Calculated properties

r2SCAN+rVV10 run on Sb3SeBr4Cl3 [#156], Sb-121 Mossbauer data finished: Sb isomer shift δ (vs. InSb) = -9.55 mm/s, antimony nuclear quadrupole coupling e²Qq = 6.97 mm/s, electric field gradient (EFG) V_zz at antimony nuclei = -15.9 ×10²¹ V/m², η_Q(Sb) = 0.05
r2SCAN+rVV10 run on AuAgBaSb2 [#119], Sb-121 Mossbauer data finished: Sb isomer shift δ (vs. InSb) = 0.10 mm/s, antimony nuclear quadrupole coupling e²Qq = -11.33 mm/s, electric field gradient (EFG) V_zz at antimony nuclei = 25.9 ×10²¹ V/m², η_Q(Sb) = 0.66
r2SCAN meta-GGA run on PdZr6Sb2 [#189], Sb-121 Mossbauer data finished: Sb isomer shift δ (vs. InSb) = 2.12 mm/s, antimony nuclear quadrupole coupling e²Qq = -0.87 mm/s, electric field gradient (EFG) V_zz at antimony nuclei = 1.99 ×10²¹ V/m², η_Q(Sb) = 0.00
r2SCAN+rVV10 run on La3SbTe2 [#164], Sb-121 Mossbauer data finished: Sb isomer shift δ (vs. InSb) = 1.21 mm/s, antimony nuclear quadrupole coupling e²Qq = -0.69 mm/s, electric field gradient (EFG) V_zz at antimony nuclei = 1.58 ×10²¹ V/m², η_Q(Sb) = 0.00
r2SCAN meta-GGA run on Cu3Nd3Sb4 [#220], Sb-121 Mossbauer data finished: Sb isomer shift δ (vs. InSb) = 1.07 mm/s, antimony nuclear quadrupole coupling e²Qq = 7.77 mm/s, electric field gradient (EFG) V_zz at antimony nuclei = -17.7 ×10²¹ V/m², η_Q(Sb) = 0.00
r2SCAN meta-GGA run on chromium antimonate [#109], Sb-121 Mossbauer data finished: Sb isomer shift δ (vs. InSb) = 7.92 mm/s, antimony nuclear quadrupole coupling e²Qq = 2.72 mm/s, electric field gradient (EFG) V_zz at antimony nuclei = -6.20 ×10²¹ V/m², η_Q(Sb) = 0.92
r2SCAN+rVV10 run on BaPdAgSb2 [I-4m2], 121Sb Mössbauer spectrum finished: Sb isomer shift δ (vs. InSb) = 0.46 mm/s, antimony nuclear quadrupole coupling e²Qq = -10.54 mm/s, electric field gradient (EFG) V_zz at antimony nuclei = 24.0 ×10²¹ V/m², η_Q(Sb) = 0.02
r2SCAN meta-GGA run on ordered CoSb0.25As0.75 [#6], Sb-121 Mossbauer data finished: Sb isomer shift δ (vs. InSb) = 1.11 mm/s, antimony nuclear quadrupole coupling e²Qq = -5.36 mm/s, electric field gradient (EFG) V_zz at antimony nuclei = 12.2 ×10²¹ V/m², η_Q(Sb) = 0.54